DFT results

With r2SCAN+rVV10, we obtain for one Ar atom in amorphous-phase La₂Si₂O₇ (at one cell's bottleneck, in a ring of 3 La, 2 Si and 5 O atoms, centred 1.73 Å from the nearest atom of the undisturbed glass, closest contact Ar to La 2.68 Å, at the transition state) (remark: a learned potential made the glass; bonds of the glass change; one of the path's saddles is unconfirmed, so the barrier may be too low) a QTAIM charge of Ar of -0.02 e, a displacement of the most displaced atom of the amorphous host of 1.50 angstrom and a ΔE_strain of the amorphous host of 1.58 eV.
Calculations on one Ar atom in amorphous WO3 (at one cell's lowest site, centred 3.2 Å from the nearest atom of the undisturbed glass, closest contact Ar to O 3.26 Å, at rest) with r2SCAN+rVV10 (remark: a learned potential made the glass; bonds of the glass change; its cells are open ones, with large voids; counted from a lower form of the glass) yield a QTAIM charge of Ar of 0.00 e, a displacement of the most displaced atom of the amorphous host of 0.47 angstrom and a ΔE_strain of the amorphous host of 0.00 eV.